Computed values

crystal & symmetry & system & functional & remark & result & observed \\
\hline
orthorhombic CeCoSi (cerium cobalt silicide) & Pnma & (101)-oriented surface & RPBE & - & non-dissociative N₂ adsorption energy with the RPBE functional -0.53 eV & - \\
orthorhombic Sc₃Zr₆Ga₂Ge₆Te & Pmmn & - & r2SCAN+rVV10 & - & ΔEf -0.9 eV atom⁻¹ & - \\
orthorhombic Ni₃Sn₂ intermetallic & Pnma & - & HSE06 & - & maximum atomic magnetic moment μ_max 0.44 μ_B; net magnetization 0.14 T & - \\
rhombohedral Ca₅GdF₁₂ (calcium gadolinium fluoride) & R32 & - & r²SCAN & - & calculated energy gap 0.0 eV & - \\
monoclinic Mg₁₆IrAs₇N₂₄ & Pm & - & r2SCANh & - & net magnetization 0.0 μ_B/atom & - \\
monoclinic KGeSi₂As₃(001) & C2/m & - & r2SCAN+rVV10 & - & E_vac − E_VBM 4.1 eV & - \\
orthorhombic SiBAsO₆ & P2₁2₁2₁ & - & r2SCAN+rVV10, averaged at 300 K & - & mean hole effective mass mh* 10.54 m0 & - \\
ScInTe2 & R-3m & - & r²SCAN & - & ΔEf -1.0 eV atom⁻¹ & - \\
hexagonal RbF (rubidium fluoride) & P6₃/mmc & - & r²SCAN & - & calculated energy gap 5.5 eV & RbF (NaCl structure, Fm-3m): band gap 10.3 eV \\
cubic diamond (carbon) & - & - & r²SCAN & - & elongation of the equilibrium crystal habit 1; flatness of the crystal's equilibrium form 1; Wulff-shape surface energy Σγ_hkl A_hkl/ΣA_hkl 4.77 J/m^2; energy of formation of a 5 nm nanocrystal 0.320 eV atom⁻¹; Wulff shape sphericity Ψ 0.97 & surface energy 5 J/m² (diamond, freshly cleaved, rounded value) \\
Mg4HfTe6 & P-31m & - & r2SCAN+rVV10 & - & ΔEf -0.9 eV atom⁻¹ & - \\
LiZn3InS5 & I-4 & P on S's site & the study of a defect (r2SCAN+rVV10, against HSE06's band edges, with one trapped carrier's self-interaction removed) & - & defect formation energy (DFE) with EF at the center of the band gap, under defect-favoring growth conditions 1.26 eV & - \\
orthorhombic AlTaO₄ (aluminum orthotantalate) & Cmmm & - & PBE0 & - & calculated energy gap 4.3 eV & - \\
In2MoO6 & P42/mnm & - & r2SCANh & - & calculated energy gap 2.2 eV & - \\
tetragonal Rb₂MgO₂ (rubidium magnesium oxide) & I4̄2d & - & HSE06 & - & calculated min. direct gap 3.57 eV; calculated electronic band gap Eg with SOC included 3.19 eV; crystal density 4.11 g/cm^3; ΔE vs. competing phases 139 meV/atom & - \\
BiZn6InSn4O6 & Pm & - & r2SCAN+rVV10 & - & ΔEf -1.0 eV atom⁻¹ & - \\
NdTbGaAlO6 & P-1 & - & r²SCAN & - & shear modulus 105 GPa; Young's modulus 268 GPa & - \\
Cd17Te2 & P321 & - & r2SCAN+rVV10, with faces that a learned potential relaxed and DFT didn't & - & 5 nm particle formation energy from slabs optimized with a machine learning potential rather than DFT 0.047 eV atom⁻¹ & - \\
orthorhombic Sr₄SiTeSe(100) & I2₁2₁2₁ & slab: large & the study of adsorption in HSE06+D4 (starting from r2SCAN+rVV10's structures) & at this coverage & HSE06+D4 adsorption energy of hydrogen -0.20 eV & - \\
triclinic V₂OF₈ & P1̄ & - & r2SCAN+U+rVV10 & - & crystal density 3.31 g/cm^3; ΔE vs. competing phases -8 meV/atom & - \\
trigonal PdPt₃Sn₄ intermetallic & P3̄m1 & (101̄1)-oriented surface & r²SCAN & - & electron work function 4.5 eV & - \\
orthorhombic Mo₆ZnGa₅C₃ (molybdenum zinc gallium carbide) & Cmc2₁ & - & r²SCAN & - & mean atomic volume 14 Å3/atom & - \\
monoclinic LiYSnWO₆ & P2₁ & - & r²SCAN & - & calculated energy gap 2.1 eV & - \\
VBO4 & I-4 & - & r2SCAN+U & - & calculated min. direct gap 3.34 eV & - \\
LuHfN2 & R-3m & - & r²SCAN & - & shear modulus 179 GPa; Young's modulus 429 GPa & - \\
AcSCl & Pnma & - & r2SCAN+rVV10 & - & bulk modulus B 57 GPa & - \\
hexagonal ThAgZn intermetallic & P6₃/mmc & - & r²SCAN & - & net magnetization 0.0 μ_B/atom & - \\
orthorhombic YInSe₃ (yttrium indium selenide) & Cmc2₁ & (010)-oriented surface & r2SCAN+rVV10 & - & γ_surf 0.1 J/m^2 & - \\
triclinic RbKNa₂Bi₂Si₂O₇(CO₃)₂ & P1 & - & r2SCAN+rVV10 & - & effective mass of electrons 1.08 m0 & - \\
trigonal YHf₃N₄Te₂ & P3̄m1 & - & a learned potential, on a structure that the potential relaxed and DFT didn't & - & volume of the MLFF-optimized structure without DFT optimization 17.12 Å3/atom; MLIP formation energy (MLIP-relaxed structure, no DFT relaxation) -1.584 eV atom⁻¹; MLP-predicted formation energy with respect to competing phases for a structure relaxed by the MLP only, without DFT 92 meV/atom & - \\
orthorhombic W₂GaB₂ (tungsten gallium boride) & Pmmn & - & r²SCAN & - & bulk modulus B 281 GPa & - \\
orthorhombic TiBeSi (titanium beryllium silicide) & Pnma & (210)-oriented surface & r²SCAN & - & γ_surf 2.0 J/m^2 & - \\